Crystal; Space group; Case; Functional; Remark; Result
ZrNb₃C₂N₂; P3m1, #156; neutral C vacancy (V_C) (next to 3 Nb and 3 Zr), 32-atom simulation cell; GGA-PBEsol; -; D(E) averaged from about 0.4 eV below to about 0.4 eV above EF 0.391 states/eV per atom
SrMgInAg; I4/mmm, #139; -; GGA-PBE; -; D(E) averaged from about 0.4 eV below to about 0.4 eV above EF 0.481 states/eV per atom
Nd₂NiO₄; I4/mmm, #139; N dopant on an O site (N_O) (4-fold site), 12.5% N substitution; r2SCAN meta-GGA; -; "D(E) averaged from about 0.4 eV below to about 0.4 eV above EF 0.515 states/eV per atom; spin polarisation of the electronic states near the Fermi level 81.91 %; net magnetic moment of the simulation cell (spin only) 11.01 μ_B; largest single-site spin moment (m_max) 2.520 μ_B"
Cu₃Sn; P6₃/mmc, #194; Pb dopant on a Sn site (Pb_Sn), 16.7% Pb substitution; GGA-PBEsol; -; D(E) averaged from about 0.4 eV below to about 0.4 eV above EF 0.262 states/eV per atom
TiNiSi4; P4/mmm; Cu substituting for Ni, 1 in 4; GGA-PBEsol; -; D(E) averaged from about 0.4 eV below to about 0.4 eV above EF 0.304 states/eV per atom
SnPtSSe3; P3m1; Br substituting for S, 1 in 4; PBE+D3(BJ); -; D(E) averaged from about 0.4 eV below to about 0.4 eV above EF 0.249 states/eV per atom
ScAl₂P₃; P6̄m2, #187; -; DFT-LDA; doubtful: the average over energy may be far from the value at the Fermi level itself, and can even change the other way; D(E) averaged from about 0.4 eV below to about 0.4 eV above EF 0.251 states/eV per atom
ZrTiSi₂; P2₁/m, #11; Al dopant on a Si site (Al_Si) (next to 2 Si, 3 Ti and 4 Zr), 25% Al substitution; DFT-LDA; -; D(E) averaged from about 0.4 eV below to about 0.4 eV above EF 0.473 states/eV per atom
MgAg₃; I4/mmm, #139; neutral Mg on the Ag site (Mg_Ag) (site 1 of 2), 32-atom simulation cell; LAK; -; D(E) averaged from about 0.4 eV below to about 0.4 eV above EF 0.256 states/eV per atom
Zr₂TaTiSi₈; C222, #21; -; DFT-LDA; -; D(E) averaged from about 0.4 eV below to about 0.4 eV above EF 0.261 states/eV per atom
VMn₇CN; P4/mmm, #123; -; r2SCAN meta-GGA; doubtful; "D(E) averaged from about 0.4 eV below to about 0.4 eV above EF 0.816 states/eV per atom; spin polarisation of the electronic states near the Fermi level 10.56 %; largest single-site spin moment (m_max) 3.321 μ_B"
LaAg₂Mg; Fm3̄m, #225; -; GGA-PBE; -; D(E) averaged from about 0.4 eV below to about 0.4 eV above EF 0.740 states/eV per atom
LaRu₃B₂; P6/mmm, #191; C dopant on a B site (C_B), 1 in every 12 substituted; GGA-PBE; -; D(E) averaged from about 0.4 eV below to about 0.4 eV above EF 0.699 states/eV per atom
Ta3Nb2VN6; P3; neutral Nb vacancy (3-fold site), 36-atom cell; r2SCAN meta-GGA; -; D(E) averaged from about 0.4 eV below to about 0.4 eV above EF 0.240 states/eV per atom
rock-salt indium(II) telluride; -; Cl dopant on a Te site (Cl_Te), 1 in every 16 substituted; RPBE; -; D(E) averaged from about 0.4 eV below to about 0.4 eV above EF 0.464 states/eV per atom
BiVSe₄; P6̄m2, #187; -; GGA-PBE; -; "D(E) averaged from about 0.4 eV below to about 0.4 eV above EF 0.620 states/eV per atom; spin polarisation of the electronic states near the Fermi level -5.23 %; largest single-site spin moment (m_max) 1.046 μ_B"